Formula	Space group	Theory	Remark	Energy relative to the composition-weighted average of LaYTa2O8 and LaYNb2O8 in their P2 forms [meV per atom]
LaYTaNbO8	P2	DFT (PBE)	doubtful: it includes the strain energy of another functional's geometry	-0.603